DFT results

compound & case & theory & remark & ¹⁷O QCC (C_Q) [MHz] \\
\hline
low-density non-crystalline InGaZnO4 (mass density 5.53 g/cm³) & O atom (bonded to 1 Ga and 3 Zn at 1.91 to 2.19 Å), defect-free, melt-quenched sample 5 & r²SCAN with semicore states & such values missed their lab check; a learned potential made the glass & 4.24 \\